DFT results

TiCu2Si [P4/mmm] / SevenNet-l3i5 (machine-learned potential) / lowest optical phonon at the zone centre (negative if imaginary) 72.72 cm⁻¹
HgInI [F-43m, cubic] / r2SCAN / lowest optical phonon at the zone centre (negative if imaginary) 35.43 cm⁻¹
Ni2CuAl [I-4m2] / PET-OMat-S (machine-learned potential) / lowest optical phonon at the zone centre (negative if imaginary) 176.9 cm⁻¹
SrCaIr<sub>4</sub>Ge<sub>4</sub> [Cmmm, orthorhombic], +1.5% (001) biaxial strain, out-of-plane dimension fixed / r2SCAN / lowest optical phonon at the zone centre (negative if imaginary) 75.43 cm⁻¹
Rb2Li2ThO4 [C2/m] / MACE-MPA-0 (machine-learned potential) / lowest optical phonon at the zone centre (negative if imaginary) 42.25 cm⁻¹
ScAt<sub>3</sub> [Cmcm, orthorhombic] / PET-MAD-S 1.6+D3(BJ) (machine-learned potential) (remark: doubtful: it relaxed to a cell whose proportions differ from the given one's by over 8%) / lowest optical phonon at the zone centre (negative if imaginary) 18.69 cm⁻¹
Ba<sub>4</sub>As<sub>2</sub>HBr [R-3m, rhombohedral], (0001) in-plane biaxial strain of +1.5% / HSE06 / lowest optical phonon at the zone centre (negative if imaginary) 29.79 cm⁻¹
Cu<sub>2</sub>In [Cmcm, orthorhombic] / PBEsol / lowest optical phonon at the zone centre (negative if imaginary) 84.14 cm⁻¹
Be<sub>2</sub>SnGeP<sub>4</sub> [I-4, tetragonal], (001) in-plane biaxial strain of -1.5% / PET-OMat-S+D3(BJ) (machine-learned potential) / lowest optical phonon at the zone centre (negative if imaginary) 114.8 cm⁻¹
Tl<sub>2</sub>Ga<sub>2</sub>S<sub>3</sub>Te [P3m1, trigonal], pressurized to 0.5 GPa / r2SCAN+D3(BJ) / lowest optical phonon at the zone centre (negative if imaginary) 18.82 cm⁻¹
TaNbPt2 [C2/m], +2.4% biaxial strain in the (001) plane / HSE06 / lowest optical phonon at the zone centre (negative if imaginary) 46.51 cm⁻¹
CsRb<sub>2</sub>Au<sub>3</sub>P<sub>2</sub> [R-3m, rhombohedral] / PBEsol / lowest optical phonon at the zone centre (negative if imaginary) 39.75 cm⁻¹
InGaSeTe [P3m1, trigonal], -1.5% (0001) biaxial strain, out-of-plane dimension fixed / r2SCAN+D3(BJ) / lowest optical phonon at the zone centre (negative if imaginary) 17.24 cm⁻¹
W10AgAu [C2/m] / r2SCAN / lowest optical phonon at the zone centre (negative if imaginary) 41.66 cm⁻¹
chromium disilicide [P4/mmm, tetragonal] / rVV10 (remark: not the ground state) / lowest optical phonon at the zone centre (negative if imaginary) 204.2 cm⁻¹
CaSiTeO<sub>6</sub> [P-6c2, hexagonal], +4.5% axial strain along [0001] at fixed cross-section / PBEsol / lowest optical phonon at the zone centre (negative if imaginary) 51.85 cm⁻¹ / mean electronic relative permittivity 3.440 / long-wavelength refractive index (mean over directions) 1.855 / birefringence (extraordinary less ordinary index) -0.173
NaMgAgF<sub>6</sub> [P312, trigonal], cell parameters taken from NaMgCuF<sub>6</sub> / PBEsol (remark: doubtful: the cells may be in different spin or electronic states, so their differences needn't come from the stated change) / lowest optical phonon at the zone centre (negative if imaginary) -50.83 cm⁻¹
Rh<sub>3</sub>Sn [I4/mmm, tetragonal], -3% (100) biaxial strain, out-of-plane dimension fixed / SevenNet-l3i5 (machine-learned potential) / lowest optical phonon at the zone centre (negative if imaginary) 121.9 cm⁻¹
Li<sub>2</sub>InGaTe<sub>4</sub> [I-4, tetragonal] / PBEsol / lowest optical phonon at the zone centre (negative if imaginary) 40.48 cm⁻¹ / mean electronic relative permittivity 7.461 / long-wavelength refractive index (mean over directions) 2.732 / birefringence (extraordinary less ordinary index) 0.109
HgZn<sub>2</sub>SeTe<sub>2</sub> [Imm2, orthorhombic], [010] axis strained uniaxially by +0.5% / PET-MAD-S 1.6+D3(BJ) (machine-learned potential) / lowest optical phonon at the zone centre (negative if imaginary) 29.82 cm⁻¹
Mo<sub>2</sub>PdSi<sub>3</sub> [Amm2, orthorhombic] / HSE06 / lowest optical phonon at the zone centre (negative if imaginary) 48.73 cm⁻¹
MnFeSi8 [Cmmm] / SevenNet-0 (machine-learned potential) / lowest optical phonon at the zone centre (negative if imaginary) -50.10 cm⁻¹
Na<sub>2</sub>YBiSe<sub>4</sub> [P2/m, monoclinic], cell parameters taken from Na<sub>2</sub>AcBiSe<sub>4</sub> / r2SCAN / lowest optical phonon at the zone centre (negative if imaginary) 27.91 cm⁻¹
Ba<sub>2</sub>SrSnSe<sub>3</sub>S [Pm, monoclinic] / PBEsol / lowest optical phonon at the zone centre (negative if imaginary) 42.14 cm⁻¹